| Formula | System | Functional | Remark | Result |
|---|---|---|---|---|
| β-Si3N4(0001) surface with 6.0 NH2/nm² and 6.0 NH/nm² | reaction N-H* + Sb(OEt)3 → N-Sb(OEt)2* + EtOH (first ligand exchange), 1.50 nm² cell | HSE06-D3(BJ)//r2SCAN+rVV10 | not checked against measurements | adsorption energy before reaction (negative if bound) -1.16 eV; reaction energy (from the separated reactants to the separated products) -0.49 eV; reaction energy (from the separated reactants to the adsorbed products, before desorption) -1.01 eV; desorption energy of the gaseous product 0.52 eV |
| α-cristobalite SiO2(101) at a single-silanol coverage of 4.9 groups/nm² | etch step (*O)3SiF + H2O(g) → (*O)2SiF(OH) + *OH (H2O breaking the Si-O back bond; biaxially strained by +2%), 1.70 nm² cell | r2SCAN+rVV10 | not checked against measurements | adsorption energy before reaction (negative if bound) -0.71 eV; reaction energy (from the separated reactants to the product) 0.21 eV; reaction energy (from the separated reactants to the product, at the best site found) -0.18 eV |
| a-Al2O3 surface, no adsorbates | ligand transfer O* + COF2 → O-COF* + F*, which hands F to a top Al atom (originally bonded to 3 O), 1.11 nm² cell | ωB97M-V//r2SCAN+rVV10 | not checked against measurements; one patch of a glass that a learned potential made | adsorption energy before reaction (negative if bound) -1.42 eV; reaction energy (from the separated reactants to the product) -2.24 eV |
| clean 2×1-reconstructed Si(001) | reaction Si3H8(g) → SiH(SiH3)2* + H* (dissociative adsorption) at facing atoms of two dimer rows (bare Si and bare Si), 2.36 nm² cell | rev-vdW-DF2//r2SCAN+rVV10 | not checked against measurements | adsorption energy before reaction (negative if bound) -0.84 eV |
| (110) surface of ZnF2 | ligand transfer F* + AlCl3 → Cl* + AlFCl2, which hands Cl to a top Zn atom (originally bonded to 5 F), 1.65 nm² cell | ωB97M-V//r2SCAN+rVV10 | not checked against measurements | adsorption energy before reaction (negative if bound) -2.82 eV; reaction energy (from the separated reactants to the separated products) -0.52 eV |
| clean InSb(110) | reaction In(CH3)3(g) → In(CH3)2* + CH3* (dissociative adsorption; In(CH3)2 goes to the Sb atom and CH3 to the In atom) at two bonded surface atoms (bare In and bare Sb), 1.80 nm² cell | r2SCAN+rVV10 | not checked against measurements | adsorption energy before reaction (negative if bound) -0.86 eV; reaction energy (from the separated reactants to the product) -1.34 eV |
| hydroxylated rutile SnO2(110) at terminal and bridging OH coverages of 4.7 and 4.7 per nm² | reaction O-H* + In(acac)3 → O-In(acac)2* + Hacac (first ligand exchange), 1.29 nm² cell | HSE06-D3(BJ)//r2SCAN+rVV10 | not checked against measurements; sensitive to the slab's thickness | adsorption energy before reaction (negative if bound) -1.57 eV; reaction energy (from the separated reactants to the separated products) -0.76 eV; reaction energy (from the separated reactants to the separated products, at the best site found) -1.04 eV; reaction energy (from the separated reactants to the adsorbed products, before desorption) -1.47 eV; desorption energy of the gaseous product 0.71 eV |
| hydroxylated monoclinic ZrO2(-111), with 4.5 bridging OH per nm² | reaction O-H* + Si2Cl6 → O-Si(SiCl3)Cl2* + HCl (first ligand exchange; SiCl3 = trichlorosilyl), 1.33 nm² cell | HSE06-D3(BJ)//r2SCAN+rVV10 | not checked against measurements; includes a rearrangement of the surface | adsorption energy before reaction (negative if bound) -2.97 eV |
| slab of Ge(110) whose top-layer atoms are each capped with one H | etch step (*Ge)(*GeH)2GeH + CF2(g) → (*Ge)(*GeH)GeH-CF2-*GeH (CF2 inserting into the Ge-Ge chain bond), 1.36 nm² cell | rev-vdW-DF2//r2SCAN+rVV10 | not checked against measurements | adsorption energy before reaction (negative if bound) -0.15 eV; reaction energy (from the separated reactants to the product) -1.15 eV |
| GaAs(110) surface without adsorbates | reaction NH2N(CH3)2(g) → NH2* + N(CH3)2* (dissociative adsorption; NH2 goes to the As atom and N(CH3)2 to the Ga atom) at two bonded surface atoms (bare Ga and bare As), 1.35 nm² cell | rev-vdW-DF2//r2SCAN+rVV10 | not checked against measurements | adsorption energy before reaction (negative if bound) -1.24 eV; reaction energy (from the separated reactants to the product) -1.04 eV |
| monolayer MoSe2 | etch step ClF3(g) → ClF2 (near the surface, with no covalent bond to it) + F (on 1 Se), where the ClF2 is held as an anion (ClF3 breaking its Cl-F bond), 1.51 nm² cell | rev-vdW-DF2//r2SCAN+rVV10 | not checked against measurements | adsorption energy before reaction (negative if bound) -0.50 eV; reaction energy (from the separated reactants to the product) -1.04 eV |
| otherwise H-covered GaN(0001) | reaction N2H4(g) + C2H5* → N2H3* + C2H6(g) (exchange with a surface group; the molecule's H atom bonds to the surface group's C atom, and the rest of the molecule stays on the surface) at a surface Ga atom, H on three top atoms in four, a neighbouring Ga bears H, 1.05 nm² cell | RPBE//r2SCAN+rVV10 | not checked against measurements | adsorption energy before reaction (negative if bound) -1.00 eV; reaction energy (from the separated reactants to the separated products) -0.75 eV; reaction energy (from the separated reactants to the adsorbed products, before desorption) -0.17 eV; desorption energy of the gaseous product -0.57 eV |